When a (11-20)-oriented ZnCu<sub>2</sub>RuY<sub>4</sub> surface in #166 (9.7 Å film) is calculated with DFT-r2SCAN, the surface energy is 1.17 J/m2. When In<sub>2</sub>AuPd<sub>8</sub> in #12 is calculated with PET-MAD-S 1.6 (machine-learned potential), the shear modulus (Hill average) is 43.04 GPa, the Young's modulus (Hill average) is 117.1 GPa, the Poisson's ratio (Hill average) is 0.361, the longitudinal speed of sound in a polycrystal is 4.050 km/s, the transverse speed of sound in a polycrystal is 1.890 km/s and the elastic Debye temperature is 251.4 K. We ran DFT-r2SCAN on a neutral Se-on-Mo antisite defect (SeMo) (site 3 of 4) in a sheet of Mo<sub>4</sub>TiS<sub>8</sub>Se<sub>2</sub> (30-atom cell) and found that its theoretical widest gap near the Fermi level is 0.546 eV and its theoretical gap between filled and empty levels is 0.073 eV. When a neutral Ru monovacancy (VRu) (next to 2 Al and 6 Ti) in Al<sub>2</sub>RhRu<sub>3</sub>Ti<sub>2</sub> in #25 (32-atom cell, from the pure elements) is calculated with DFT-PBEsol, the formation energy is 2.63 eV. We ran PET-OMat-S (machine-learned potential) on h-RuScSi and found that its formation energy is -0.88 eV/atom. When a neutral Al vacancy in NiAs-type AlP in P63/mmc (72-atom cell, P-rich) is calculated with DFT-HSE06 (remark: doubtful: it includes the strain energy of another functional's geometry), the formation energy is 2.36 eV. We ran PET-OMAD-S (machine-learned potential) on a neutral La monovacancy (VLa) in Rh<sub>4</sub>LaMg in #216 (24-atom cell, from the pure elements) and found that its formation energy is 4.38 eV. We ran DFT-r2SCAN on a Ta atom occupying a Sc lattice site (TaSc) in Ni<sub>2</sub>ScP<sub>2</sub> in #164 (1 in 6) and found that its lattice constant a is 3.689 Å, its lattice constant c is 5.996 Å, its mean distance from the doped site to its 6 nearest neighbours is 2.600 Å and its change in volume per atom is -1.363 %. We ran PET-OMat-S (machine-learned potential) on La5InSe4 in I4/m (remark: without LO-TO splitting) and found that its highest zone-center phonon is 164 cm-1. We ran DFT-r2SCAN on a (100)-oriented AlTiLaGe<sub>2</sub> surface in #119 (10.2 Å film) and found that its theoretical band gap is 0.00 eV. When a Bi atom occupying a Pt lattice site (BiPt) in α-diplatinum silicide (1 in 32) is calculated with rev-vdW-DF2 (remark: doubtful: it includes the strain energy of another functional's geometry), the substitution energy is 3.98 eV. We ran SOGGA on the (001) surface of LaRhSi2 in Cmcm (4.2 Å film) (remark: doubtful: it includes the strain energy of another functional's geometry) and found that its surface energy is 1.59 J/m2.